Calculated properties

1. TaTiWMo5 (P42/mmc): HISS (remark: doubtful: it includes the strain energy of another functional's geometry) enthalpy of mixing ΔH_mix from the P42/mmc end members TaW2Mo5 and TaTi2Mo5 -39.91 meV atom⁻¹